{"compound": "orthorhombic MgGeN₂", "space_group": "Pna2₁", "method": "r²SCAN", "volume [Å³/atom]": 11.7}
{"compound": "CdHg₃Zn₄Te₈", "space_group": "Pmm2", "system": "neutral Te vacancy (VTe) (next to 4 Zn), 32-atom cell", "method": "r²SCAN", "mean outward shift of the defect site's first shell of neighbours [Å]": -0.078, "largest shift of a host atom [Å]": 1.617}
{"compound": "GaAs", "space_group": "P4₂/mnm", "system": "(1 0 0) face, 17.3 Å film", "method": "r2SCAN+D3(BJ)", "electron affinity [eV]": 3.94, "expt.": "GaAs (F-43m): electron affinity 4 eV (single crystal, (100) face, photoemission yield spectroscopy)"}
{"compound": "Ca₅MnP₄", "space_group": "Cm", "method": "r²SCAN", "remark": "not the ground state", "shortest distance between two atoms [Å]": 2.526}
{"compound": "La₄Zn₃Bi₈", "space_group": "Fmm2", "system": "neutral O at an interstitial site (Oᵢ), 30-atom cell", "method": "PBEsol", "calculated gap between filled and empty levels [eV]": 0.000}
{"compound": "Cd2Hg2Zn4Se5S3", "space_group": "Pm", "method": "PBEsol", "energy of mixing from CdHgZn2S4 and CdHgZn2Se4 in the R3m structure [meV/atom]": 8.185}
{"compound": "IrPdSi₂", "space_group": "Pmc2₁", "system": "(0 1 0) face, 18.2 Å film", "method": "r2SCAN+SOC", "surface energy [J/m2]": 1.96}
{"compound": "Ca₆SeTe₅", "space_group": "C2/m", "system": "(0 1 0) face, 19.8 Å film", "method": "HSE06", "surface energy [J/m2]": 0.62}
{"compound": "Ti₅Sb₃", "space_group": "I4/mcm", "system": "(1 0 1) face, 4.8 Å film", "method": "LDA", "work function [eV]": 4.28}
{"compound": "Ti₂Fe₃Pt₄", "space_group": "C2/m", "system": "(0 0 1) face, 15.3 Å film", "method": "HISS", "magnetic moment [μB/atom]": 1.13}
{"compound": "CoNi₂Cu", "space_group": "R-3m", "method": "EAM (force field)", "lowest optical phonon at the zone centre (negative if imaginary) [cm⁻¹]": 94.12}
{"compound": "Cd₄SnSe₅", "space_group": "C2/m", "system": "Al atom occupying a Cd lattice site (AlCd) (site 1 of 2), 1 in 12", "method": "HISS", "density of states within about 0.4 eV of the Fermi level [states/eV per atom]": 0.072}
{"compound": "TiMnRh2", "space_group": "P4/mmm", "system": "(110) surface, 8.7 Å film", "method": "PBEsol", "mean distance to the nearest neighbour [Å]": 2.552, "distance between the film's outermost nuclei [Å]": 6.630, "shortest distance between two atoms [Å]": 2.455}
{"compound": "PbSnSe₂", "space_group": "P4/nmm", "system": "(1 0 0) face, 6.5 Å film", "method": "r²SCAN", "electron affinity [eV]": 3.91}
{"compound": "Ba₂CaUO₆", "space_group": "P2₁/c", "system": "neutral U vacancy (VU), 40-atom cell", "method": "PBEsol+SOC", "net spin moment of the cell [μB]": 5.96, "largest spin moment on one atom [μB]": 0.794, "largest orbital moment on one atom, in size [μB]": 0.004}
{"compound": "LaAgSb₂", "space_group": "P4/nmm", "system": "(1 0 0) face, 8.8 Å film", "method": "MACE-MPA-0 (machine-learned potential)", "surface energy [J/m2]": 0.77}
{"compound": "NiSnO₃", "space_group": "R-3", "method": "PBEsol+DMFT", "largest lasting moment of a d shell in the paramagnet [μB]": 1.887, "largest instantaneous moment of a d shell [μB]": 1.919}
{"compound": "ordered SnS₁.₅Se₀.₅", "space_group": "P-1", "system": "two-dimensional crystal, 1 layer", "method": "PBEsol+D3(BJ)", "electron effective mass [m_e]": 0.34}
{"compound": "Zr₂TiN", "space_group": "P6₃/mmc", "system": "(11-20) face, 4.8 Å film", "method": "r2SCAN+D3(BJ)-ATM+SOC", "density of states within about 0.2 eV of the Fermi level [states/eV per atom]": 1.193}
{"compound": "SrCaSb", "space_group": "I4/mmm", "system": "(1 0 0) face, 9.7 Å film", "method": "TASK", "ionization potential [eV]": 2.19}
{"compound": "Mn₄Cr₃Ru", "space_group": "Pmmm", "method": "r²SCAN", "remark": "doubtful", "density of states within about 0.4 eV of the Fermi level [states/eV per atom]": 0.500, "spin polarisation near the Fermi level [%]": 33.93, "highest zone-centre vibration of the computed cell [cm⁻¹]": 266.4, "largest spin moment on one atom [μB]": 3.728}
{"compound": "Bi₂STeI₂", "space_group": "Pm", "method": "rVV10", "calculated band gap [eV]": 1.12}
{"compound": "Hf₂CoNi₆", "system": "(001)-oriented film, about 12 Å thick (on the ordered crystal's own axes), with Ru for the outermost Ni", "method": "r²SCAN", "density of states within about 0.2 eV of the Fermi level [states/eV per atom]": 1.003}
{"compound": "monoclinic KGaH", "space_group": "C2/m, #12", "system": "rubidium on the potassium site, 1 in every 24 substituted", "method": "r²SCAN", "lattice constant a [Å]": 8.107, "lattice constant b [Å]": 4.700, "lattice constant c [Å]": 7.353, "mean distance from the doped site to its 4 nearest neighbours [Å]": 2.798, "change in volume per atom [%]": 0.498}
{"compound": "Sn2S3", "system": "Cl substituting for S (2-fold site) in a sheet, 1 in 18", "method": "r²SCAN", "work function [eV]": 4.49}
{"compound": "Mn₂Ge", "space_group": "I4/mmm", "system": "(0 0 1) face, 6.1 Å film", "method": "HSE06", "calculated band gap [eV]": 0.00}
{"compound": "CoZnSnO₄", "space_group": "Imma", "system": "neutral Co vacancy (VCo), 28-atom cell", "method": "PBE0", "calculated gap between filled and empty levels [eV]": 2.255, "net spin moment of the cell [μB]": 9, "largest spin moment on one atom [μB]": 3.202}
{"compound": "CaPt₂AlSi", "space_group": "P4/nmm", "system": "(1 0 0) face, 8.3 Å film", "method": "N12", "calculated band gap [eV]": 0.00}
{"compound": "Nb3Rh", "space_group": "Pm-3n", "method": "PBEsol", "density of states within about 0.4 eV of the Fermi level [states/eV per atom]": 0.912}
{"compound": "NiCu₂", "space_group": "P-3m1", "system": "(0001) face, 12.2 Å film", "method": "HSE06", "remark": "doubtful: it includes the strain energy of another functional's geometry", "surface energy [J/m2]": 1.37}
{"compound": "MgNi₄P₂", "space_group": "R-3m", "system": "(11-20) face, 9.4 Å film", "method": "SevenNet-0 (machine-learned potential)", "surface energy [J/m2]": 1.29}
{"compound": "TiAuAl", "space_group": "I4mm", "system": "(1 1 0) face, 8.3 Å film", "method": "AM05", "work function [eV]": 4.09}